DFT results

Task: estimate the DD-PBE0 on HSE06 geometries result for substitutional Cu on the La site in hexagonal La₂O₃ (charge +1, spin 1/2, about C1 symmetry, nucleus: La with 7 O at 2.29 to 2.70 Å, 2.68 Å from the atom with the most spin) (remark: a lower, rearranged state exists; the isotropic part lacks core polarization).
Answer: ¹³⁹La Fermi contact hyperfine coupling -14.3 MHz and lanthanum-139 axial hyperfine parameter b (with A∥ = a + 2b) 27.6 MHz

Task: estimate the PBEsol on HSE06 geometries result for substitutional La on the Hf site in hafnon (HfSiO₄) (charge +1, spin 1, about C1 symmetry, nucleus: La with 8 O at 2.31 to 2.46 Å, part of the defect, 4.84 Å from the atom with the most spin) (remark: the defect's images may have set the spin's place; the isotropic part lacks core polarization).
Answer: ¹³⁹La Fermi contact hyperfine coupling 4.75 MHz and lanthanum-139 axial hyperfine parameter b (with A∥ = a + 2b) -7.92 MHz

Task: estimate the r²SCAN on HSE06 geometries result for La on Zr's site next to Ti on Zr's site in monoclinic ZrO2 (P21/c) (charge 0, spin 1/2, about C1 symmetry, nucleus: La with 7 O at 2.24 to 2.50 Å, part of the defect, 4.49 Å from the atom with the most spin) (remark: a lower, rearranged state exists; the isotropic part lacks core polarization).
Answer: ¹³⁹La Fermi contact hyperfine coupling 63.9 MHz and lanthanum-139 axial hyperfine parameter b (with A∥ = a + 2b) 15.9 MHz

Q: What does HSE06 hybrid DFT give for a defect pair of substitutional La on the Zr site and substitutional Ta on the Hf site in ordered Hf₀.₅Zr₀.₅O₂ (Pc) (polar orthorhombic phase, Hf and Zr in alternate (001) planes, charge -1, spin 1/2, about C1 symmetry, nucleus: La with 8 O at 2.25 to 2.93 Å, part of the defect, 3.74 Å from the atom with the most spin) (remark: hardly checked against measurements for such a metal; the isotropic part lacks core polarization)?
A: The ¹³⁹La Fermi contact hyperfine coupling is -0.32 MHz and the lanthanum-139 axial hyperfine parameter b (with A∥ = a + 2b) is 0.43 MHz.